BaRh$_{6}$Si$_{4}$ (space group P-6m2) by PET-MAD-S 1.6 (machine-learned potential) -> bulk modulus 174 GPa